Simulation summary

compound; symmetry; theory; calculated band gap [eV]
Ag₂CdSnS₄; Pmn2₁, orthorhombic; HSE06; 1.40